Calculations on gaseous In(N(CH3)2)F2 with ωB97X-D3(BJ) yield an electric dipole moment of 3.84 D.
Calculations on gaseous VOF3 (name: trifluorooxovanadium) with ωB97M-V without VV10//ωB97X-D3(BJ) yield an electric dipole moment of 0.18 D.
Calculations on the Br–La pair (neutral atoms, isolated) (lowest electronic state found, positive when La carries the partial positive charge) with scalar-relativistic r2SCAN yield a dipole moment function μ(R) at R = 0.3 Å of -4.04 D, a dipole moment function μ(R) at R = 0.35 Å of -1.49 D, a dipole moment function μ(R) at R = 0.4 Å of -2.24 D, a dipole moment function μ(R) at R = 0.45 Å of 0.26 D, a dipole moment function μ(R) at R = 0.5 Å of 0.07 D and a dipole moment function μ(R) at R = 0.6 Å of 0.25 D.
Calculations on an isolated pair of neutral N and Zr atoms (lowest electronic state found, positive if the Zr end is positive) with scalar-relativistic r2SCAN yield a dipole moment function μ(R) at R = 0.45 Å of 0.54 D, a dipole moment function μ(R) at R = 0.5 Å of 0.32 D, a dipole moment function μ(R) at R = 0.6 Å of -0.02 D, a dipole moment function μ(R) at R = 0.7 Å of 0.41 D, a dipole moment function μ(R) at R = 0.8 Å of 1.32 D and a dipole moment function μ(R) at R = 0.9 Å of 0.80 D.
Calculations on gaseous ReOF4 (name: tetrafluorooxorhenium) with ωB97M-V without VV10//ωB97X-D3(BJ) yield an electric dipole moment of 0.87 D.
Calculations on an isolated pair of neutral Rb and Y atoms (lowest electronic state found, positive if the Y end is positive) with scalar-relativistic r2SCAN yield a dipole moment function μ(R) at R = 0.3 Å of -1.28 D, a dipole moment function μ(R) at R = 0.35 Å of 0.41 D, a dipole moment function μ(R) at R = 0.4 Å of 0.23 D, a dipole moment function μ(R) at R = 0.45 Å of 0.06 D, a dipole moment function μ(R) at R = 0.5 Å of -0.49 D and a dipole moment function μ(R) at R = 0.6 Å of -1.46 D.
With scalar-relativistic r2SCAN, we obtain for the S–La pair (neutral atoms, isolated) (lowest electronic state found, positive when La carries the partial positive charge) a dipole moment function μ(R) at R = 0.25 Å of 0.56 D, a dipole moment function μ(R) at R = 0.3 Å of 1.25 D, a dipole moment function μ(R) at R = 0.35 Å of -5.02 D, a dipole moment function μ(R) at R = 0.4 Å of -3.16 D, a dipole moment function μ(R) at R = 0.45 Å of -4.37 D and a dipole moment function μ(R) at R = 0.5 Å of -3.31 D.
With scalar-relativistic r2SCAN, we obtain for the B–Bi pair (neutral atoms, isolated) (lowest electronic state found, positive when Bi carries the partial positive charge) a dipole moment function μ(R) at R = 1.8 Å of 1.13 D and a dipole moment function μ(R) at R = 2 Å of 1.14 D.